Simulation summary

| Formula | Symmetry | System | Functional | Remark | Result | experiment |
|---|---|---|---|---|---|---|
| SrMnSbF | P4/nmm | - | TPSS | - | net moment 0.00 μB per atom | - |
| L12-ordered AuNi$_3$ | - | - | DFT (PBE) | - | volume 12.7 Å³ per atom | - |
| H2ZrTeO6 | R-3 | at 4 GPa | GLLB-SC | - | theoretical smallest direct gap 5.568 eV | - |
| PbSc$_2$ZrO$_6$ | R32 | at p = 4 GPa | DFT (PBEsol) | - | volume 12.3 Å³ per atom | - |
| B20 MnSi | - | biaxially strained by +3% in the (111) plane, cell otherwise fixed | DFT (PBE) | - | mean distance to the nearest neighbour 2.316 Å; shortest distance from Si to its first shell of neighbours 2.284 Å; longest distance from Si to its first shell of neighbours 2.892 Å | - |
| GaAl2B3N6 | Amm2 | - | DFT (LDA) | - | mean electron mass 0.67 electron masses | - |
| tetragonal perovskite PbTiO$_3$ | - | +0.8% axial strain in the [110] direction | DFT (PBEsol) | - | mean transverse strain -0.536 % | - |
| KLaHf2O6 | Fm-3m | at 6 GPa | HSE06@PBE | - | theoretical smallest direct gap 5.002 eV | - |
| HfS$_3$ | P2$_1$/m | (001) in-plane biaxial strain of +1.5% | r2SCAN+rVV10 | doubtful | hole mass (harmonic mean over directions) 0.884 m_e | - |
| tetragonal SrTiO$_3$ | I4/mcm | biaxially strained by -3% in the (001) plane, cell otherwise fixed | DFT (PBE) | - | energy relative to the unstrained cell 29.34 meV/atom; mean in-plane stress, positive in tension -13.24 GPa | - |
| ordered Hf$_{0.5}$Ti$_{0.5}$Si | Pmm2 | - | DFT (PBEsol) | - | theoretical band gap 0.00 eV | - |
| TiCoCu2 | P4mm | - | MACE-MPA-0 (machine-learned potential) | - | lowest optical phonon at the zone centre (negative if imaginary) 140.7 cm⁻¹ | - |
| AgBaBi | P$\bar{6}$m2 | - | DFT (PBE) | without LO-TO splitting | top optical phonon 131 cm⁻¹ | - |
| HfTi$_2$CN$_2$ | P3m1 | - | DFT (PBE) | doubtful: it includes the strain energy of another functional's geometry | energy of formation -1.42 eV per atom | - |
| TiO2 | P3121 | - | DFT (PBE) | - | theoretical band gap 3.33 eV | TiO2 (phase not stated): band gap = 3.2 eV (pure) |
| LuTaO$_4$ | P$\bar{4}$m2 | at p = 6 GPa | DFT (LDA) | - | theoretical smallest direct gap 2.579 eV | - |
| Zr2NSe | P4/mmm | - | SevenNet-0 (machine-learned potential) | - | volume 16.3 Å³ per atom | - |
| CsRbPb$_2$F$_6$ | P4/mmm | - | PBE+D3(BJ) | - | hole mass (harmonic mean over directions) 0.361 m_e | - |
| Sr$_3$Ti$_2$SnO$_9$ | P$\bar{3}$m1 | - | MACE-MPA-0 (machine-learned potential) | - | volume 12.7 Å³ per atom | - |
| InB2N3 | P3m1 | - | DFT (LDA) | - | density of states within about 0.4 eV of the Fermi level 0.200 states/eV per atom | - |
| Cs$_2$ZnSeSO$_6$ | R$\bar{3}$m | biaxially strained by +1% in the (0001) plane, cell otherwise fixed | DFT (PBEsol) | doubtful | hole mass (harmonic mean over directions) 7.274 m_e | - |
| RuCoPdSi$_6$ | I4mm | - | DFT (PBEsol) | - | energy of formation -0.40 eV per atom | - |
| TlAl$_2$P$_3$ | I$\bar{4}$m2 | - | DFT (PBE) | - | energy of formation -0.32 eV per atom | - |
| PbS | - | 2D form | MS2 | - | ionization potential 4.52 eV | - |
| ordered Sn$_{0.5}$Si$_{0.5}$C | P$\bar{6}$m2 | - | DFT (LDA) | - | energy of formation 1.10 eV per atom | - |
| PbFCl | F-43m | - | DFT (LDA) | doubtful | static permittivity 79.8 | - |
| alpha-quartz SiO2 | P3121 | -2.4% biaxial strain in the (0001) plane | HSE06@PBE | - | theoretical band gap 7.81 eV | unstrained SiO2 (quartz, P3121): band gap = 9.0 eV (approximate) |
| Li$_3$Te$_4$NbO$_{12}$ | P1 | - | hybrid DFT (HSE06) | - | theoretical band gap 4.17 eV | - |
| D023 HfAl$_3$ | - | (100) in-plane biaxial strain of +0.75% | DFT (PBE) | - | density of states within about 0.2 eV of the Fermi level 0.289 states/eV per atom; energy relative to the unstrained cell 1.324 meV/atom; mean in-plane stress, positive in tension 1.641 GPa | - |
| ordered Sc$_{0.5}$In$_{0.5}$N | R$\bar{3}$m | - | LAK | - | volume 12.3 Å³ per atom | - |
| SnSSe | - | 2D form | DFT (r2SCAN) | - | lowest optical phonon at the zone centre (negative if imaginary) -106.2 cm⁻¹ | - |
| TaTiCN | R3m | - | DFT (LDA) | - | energy of formation -1.34 eV per atom | - |